Calculated properties

| Compound | System | Functional | Remark | Adatom adsorption energy vs. free atom, sign chosen so that positive means bound [eV] |
|---|---|---|---|---|
| Sb/WC(0001) (W-terminated, clean), single adatom | unreacted with the surface | GGA-PBEsol | the same calculation in r2SCAN+rVV10 missed its lab check | 4.81 |
| a single Ni adatom on α-cristobalite SiO2(101) with 2.4 OSiMe3 and 2.4 OH per nm² | unreacted with the surface | GGA-PBEsol | the same calculation in r2SCAN+rVV10 missed its lab check; may include a change of the surface itself; an atom lies within the surface; rests on an intact structure that is metastable against reacting with the surface | 2.41 |
| single palladium atom on the (111) face of rhodium | unreacted with the surface | r2SCAN+rVV10 | this method missed its lab check; the slab's magnetism may be an artefact | 3.71 |
| one adsorbed Sb atom on the bare (110) surface of GaAs | unreacted with the surface | rev-vdW-DF2 | the same calculation in r2SCAN+rVV10 missed its lab check | 2.10 |
| single Ru adatom on H-terminated Si(111) (one H per surface Si atom) | including any reaction with the surface | GGA-PBEsol | the same calculation in r2SCAN+rVV10 missed its lab check; an atom lies within the surface; it reacts with the surface, and a lower structure may well be missing | 6.28 |